quartz-type BAsO4 (P3121) | r²SCAN, of the electrons alone, at long wavelengths | birefringence: 0.036 | RI: 1.752; vs lab value: BAsO4 (tetragonal, I-4): refractive index 1.68 (at 589 nm)